Calculated properties

Compound	Symmetry	Case	Theory	Remark	Result
single Ag adatom at a close-packed step on vicinal Au(100)	-	-	transition-state theory on RPBE with r2SCAN+rVV10's prefactor	the same calculation in r2SCAN+rVV10 missed its lab check on barriers	terrace diffusion hop rate per path at 25 °C 240000 s⁻¹; terrace diffusion hop rate per path at 100 °C 6.2e+06 s⁻¹; terrace diffusion hop rate per path at 250 °C 2.6e+08 s⁻¹; terrace diffusion hop rate per path at 400 °C 2e+09 s⁻¹
O-site vacancy in amorphous quaternary In–Ga–Zn–O, In:Ga:Zn = 3:1:2	-	-	HSE06 (relaxed in HSE06)	a learned potential made the glass; not checked against measurements	SD across samples of the long-range migration barrier (from the deepest site), charge +2 0.22 eV
an N dangling bond (backed by three Ga) near the interface of Al2O3 on GaN(0001)	-	1.0 Å into the GaN from interface 2, the N face, (000-1), of GaN against Al2O3, total charge 0, reaction: N-H + H′2 → N-H′ + HH′	DFT (r2SCAN)	one path at one site in one model; not checked against measurements	E_rel of the initial state (ref. charge-neutral passivated site alone and free H2) 0.76 eV; energy of the activated complex (ref. charge-neutral passivated site alone and free H2) 3.88 eV; energy of the reaction end point, taking the isolated charge-neutral passivated site plus H2(g) as zero 0.76 eV
gas-phase ion-pair formation e⁻ + BMe3(PMe3) → BMe2(PMe3)⁺ + CH3⁻ + e⁻	-	-	CCSD(T)//ωB97X-D3(BJ)	not checked against measurements	0 K thermochemical threshold energy 8.39 eV
amorphous In-Ga-Zn oxide (In:Ga:Zn = 1:4:1)	-	O atom (bonded to 2 Ga and 1 Zn; 3.68 Å from the defect) at interstitial H (charge +1; as a hydroxyl; nearest metals Ga at 2.3 Å, Zn at 2.3 Å, Ga at 2.4 Å, Ga at 2.5 Å and In at 2.8 Å)	LAK on r2SCAN geometries	such values missed their lab check; a learned potential made the glass	¹⁷O quadrupole coupling constant (C_Q) 5.38 MHz
amorphous In-Ga-Zn-O (In:Ga:Zn = 4:1:1)	-	O vacancy (charge +1; the missing O was bonded to 2 In, 1 Ga and 1 Zn; nearest metals Zn at 1.9 Å, Ga at 2.0 Å, In at 2.5 Å, In at 2.7 Å and Ga at 3.2 Å)	hybrid DFT (HSE06)	not checked against measurements; a learned potential made the glass; the structure isn't a minimum in HSE06	E_q − ½(E_(q−1) + E_(q+1)) (> 0: charge state q never stable) 1.63 eV
hydroxylated alpha-Al2O3 (0001) surface with 15.3 bridging OH groups per square nanometre	-	reaction O-H* + Ni(iPr-amd)2 → O-Ni(iPr-amd)* + HiPr-amd (first ligand exchange; iPr-amd = N,N'-diisopropylacetamidinato), 1.37 nm² cell	HSE06-D3(BJ)//r2SCAN+rVV10	not checked against measurements	precursor-state adsorption energy before reaction (negative = bound) -1.44 eV; reaction energy from separated reactants to separated products -0.30 eV; reaction energy from separated reactants to separated products, best site found -0.82 eV; E_rxn with the gaseous product still adsorbed, relative to the separated reactants -1.51 eV; energy of desorption of the gaseous product 1.21 eV
non-crystalline GeSe2	-	reaction Ge-Se + H2S → Ge-SH + H-Se of one molecule with one Ge-Se bond, lowest found in a search over such bonds	rev-vdW-DF2 on r2SCAN+rVV10 geometries	barely checked against measurements; a learned potential made the glass; probably about 0.2 eV too low, to judge by coupled cluster on molecules; the attacked bond doesn't fully break	transition-state energy relative to the gas-phase molecule and pristine glass 0.45 eV
wurtzite gallium nitride	-	Ga-site Au, charge +1, spin 3/2, about C3v symmetry, nucleus: Ga with 4 N at 1.93 to 1.95 Å, 3.24 Å from the atom with the most spin, mean of 6 alike	hybrid DFT (HSE06)	-	⁶⁹Ga quadrupolar coupling constant C_Q 10.3 MHz; η 0.45; net unpaired spin inside the atomic Voronoi polyhedron 0.002 electrons; l = 0 projected spin population in the atom's PAW sphere -0.003 electrons; p contribution to the site's PAW-sphere spin magnetisation -0.004 electrons; N_d↑ − N_d↓ in the atom's PAW sphere 0.008 electrons
amorphous In-Ga-Zn-O (In:Ga:Zn = 2:3:1)	-	O atom (bonded to 2 In, 1 Ga and 1 Zn; 2.64 Å from the defect) at interstitial H (charge -1; as H on metal; nearest metals Ga at 1.6 Å, Ga at 2.3 Å, Ga at 2.5 Å, Ga at 2.7 Å and Ga at 3.0 Å)	HSE06 on r2SCAN geometries	such values missed their lab check; a learned potential made the glass; usually not the lowest form at this charge	¹⁷O quadrupole coupling constant (C_Q) 3.53 MHz
bare Si0.5Ge0.5(100), with buckled dimers (p(2×2))	-	etch step PF3(g) → F (on 1 Si) + PF2 (on 1 Ge) (PF3 breaking its P-F bond), 1.22 nm² cell	HSE06-D3(BJ)//r2SCAN+rVV10	not checked against measurements; a higher saddle may lie on the way; one random arrangement of the alloy	barrier height ΔE‡ above the adsorbed pre-reaction complex 0.73 eV; E(TS) − E(separated reactants) -0.24 eV; activation energy of the reverse reaction 1.21 eV
4H-SiC	P63mc	Si on C's site next to Ti on Si's site, 4H polytype, charge -1, spin 1/2, on the quasi-cubic site of C and the quasi-cubic site of Si, about Cs symmetry, nucleus: Si with 3 C at 1.88 to 1.89 Å and 1 Si at 2.17 Å, 3.82 Å from the atom with the most spin, mean of 2 alike	PBEsol on HSE06 geometries	the isotropic part lacks core polarization	²⁹Si a_iso -17.4 MHz; ²⁹Si anisotropic hyperfine parameter b (with A∥ = a + 2b) -0.74 MHz
one In atom on free-standing pristine graphene, at 4% biaxial tension	-	-	HSE06+rVV10 on r2SCAN+rVV10 geometries	the same calculation in r2SCAN+rVV10 missed its lab check	E_ads at the most favorable site, referenced to the isolated atom, positive for binding 1.30 eV; penetration transition-state energy vs. free atom 9.34 eV
reaction TiCp2(NH)* + H* → TiCp(NH)* + CpH* on N/Ti-terminated TiN(100)	-	-	harmonic transition-state theory on r2SCAN+rVV10//rev-vdW-DF2	the same calculation in rev-vdW-DF2 missed its lab check on barriers; only an estimate, as no saddle converged	log10 of the forward rate constant in site⁻¹ s⁻¹ at 200 °C and unit coverages 3.2; log10 of the forward rate constant in site⁻¹ s⁻¹ at 300 °C and unit coverages 5.1; log10 of the forward rate constant in site⁻¹ s⁻¹ at 400 °C and unit coverages 6.4; log₁₀(k_−1/s⁻¹), reverse step, per site with θ = 1 for each reacting adsorbate, T = 300 °C 10.1
the reaction Mo((CH3)3CN)2(N(CH3)2)2* → Mo((CH3)3CN)2(CH3NCH2)(N(CH3)2)* + H* on Mo(321) precovered with 7.8 H per nm²	-	1.67 nm² cell	rev-vdW-DF2	this method missed its lab check on clean surfaces' barriers	forward activation barrier from the adsorbed reactant 0.71 eV; E_TS relative to the gas-phase reactant -3.41 eV
oxygen vacancy (V_O) close to the interface of indium-terminated InP(001) with Al2O3	-	1.1 Å into the amorphous Al2O3 from interface 1, the upper cation-terminated (001) face of InP against Al2O3, total charge +1, reaction: H in the O vacancy → the vacancy + H on a nearby anion	HISS + transition-state theory with a kT/h prefactor	one path at one site in one model; not checked against measurements	log10 of the zero-point-energy-corrected forward reaction frequency in Hz (s⁻¹) at 125 °C -0.3; log10 of the zero-point-energy-corrected forward reaction frequency in Hz (s⁻¹) at 400 °C 5.3
(111) surface of germanium with one F atop every top-layer Ge atom	-	etch step (*Ge)2GeF2 + Br(g) → (*Ge)GeBrF2 + *Ge• (Br• breaking the Ge-Ge back bond; once the site has reacted with 1 F2), 1.25 nm² cell	HSE06-D3(BJ)//r2SCAN+rVV10	not checked against measurements; an adsorbed atom starts beneath the surface; its electronic state is in doubt; without the halogen atom's spin-orbit coupling	reaction energy ΔE_r from the isolated reactants to the product -1.47 eV
ordered Hf0.5Zr0.5O2	#7	complex formed by Hf-site Al and Hf-site La, polar orthorhombic phase, Hf and Zr in alternate (001) planes, charge -1, spin 1/2, about C1 symmetry, nucleus: Zr with 7 O at 2.06 to 2.29 Å, 3.55 Å from the atom with the most spin	hybrid DFT (HSE06)	this charge is never the stable one; the isotropic part is numerically unsure by about 3 MHz; the isotropic part lacks core polarization	smallest-magnitude principal value of the ⁹¹Zr hyperfine tensor 2.89 MHz; A(⁹¹Zr) principal value (middle in magnitude) 4.11 MHz; zirconium-91 principal hyperfine coupling (largest in magnitude) 4.32 MHz
trivalent germanium center back-bonded to three silicon atoms near the SiO2/Si0.75Ge0.25(001) interface (relaxed Si0.75Ge0.25)	-	0.5 Å into the Si0.75Ge0.25 from interface 2, total charge 0, reaction: Ge• + HF → Ge-F + H	hybrid DFT (HSE06)	one path at one site in one model; not checked against measurements	forward activation energy 2.12 eV; activation energy of the reverse reaction 0.48 eV; total-energy change from initial to final state 1.64 eV
Al(CH3)2F* → Al(CH3)F* + CH3* on Al/Co-terminated CoAl(110)	-	-	r2SCAN+rVV10//rev-vdW-DF2	this method puts whole depositions too far uphill; the slab's lower magnetic state isn't used	energy change of the surface reaction, each species adsorbed on its own -1.01 eV
orthorhombic (Pca2_1) Hf0.5Zr0.5O2(001) ferroelectric capacitor with Ta-terminated TaN(111) electrodes at zero bias	-	8 cation planes thick, ordered alloy, rock-salt TaN strained to fit the film, abrupt single-domain model, polarization counted from cubic fluorite, with 1/2 N added for each outermost cation at its top interface, polarized away from the top interface	r2SCAN+rVV10	not checked against measurements; an electrode reconstructed; an electrode reconstructed in the reference capacitor	top-contact Schottky barrier for electrons minus that of the stoichiometric contact 0.03 eV
Si(110), with one H on each top Si atom	-	etch step (*Si)(*SiH)2SiI + I(g) → (*SiH)2SiI2 + *Si• (I• breaking the Si-Si back bond), 1.25 nm² cell	rev-vdW-DF2//r2SCAN+rVV10	not checked against measurements; without the halogen atom's spin-orbit coupling	adsorption energy of the unreacted molecule (negative = exothermic) -0.61 eV; reaction energy ΔE_r from the isolated reactants to the product -0.40 eV
β-gallium oxide	#12	Ga-site Au, on the Ga site with 6 O neighbours at a mean 2.00 Å, net spin 1 μB at charge +1 and 0 μB at charge 0	HSE06 + one-dimensional multiphonon theory	the host also self-traps holes; from an extrapolated curve; depends on where the coupling is taken; such values missed their lab check badly, and real capture can be far faster	σ_p (direct multiphonon, 300 K, q = 0) 4.4e-17 cm²; σ_p (direct multiphonon, 150 K, q = 0) 2.2e-17 cm²; σ_p (direct multiphonon, 450 K, q = 0) 9.7e-17 cm²; hole capture coefficient C_p at 300 K by direct multiphonon capture, initial charge state 0 2.7e-10 cm³/s; apparent activation energy E_σ for hole capture at charge 0, from the cross-section near 300 K 0.04 eV
amorphous In-Ga-Zn oxide (In:Ga:Zn = 2:1:3)	-	O atom (neighbours Zn at 1.89 Å (which has 4 O), Zn at 1.91 Å (4 O), In at 2.19 Å (6 O), Zn at 2.45 Å (5 O); 3.4 Å from the defect) at an O vacancy holding one H (charge 0; as H on metal; the missing O was bonded to 1 In and 2 Zn; nearest metals Zn at 1.9 Å, In at 2.2 Å, Zn at 2.2 Å, In at 2.8 Å and Zn at 3.1 Å)	HSE06 on r2SCAN geometries	not checked against measurements; a learned potential made the glass; it may ionize in a larger cell; this form is never the stable one in HSE06	A_iso(¹⁷O) -30.0 MHz; principal ¹⁷O hyperfine coupling constant of smallest magnitude -22.8 MHz; ¹⁷O hyperfine tensor eigenvalue of second-largest magnitude -22.9 MHz; largest-magnitude principal component of the oxygen-17 hyperfine interaction -44.3 MHz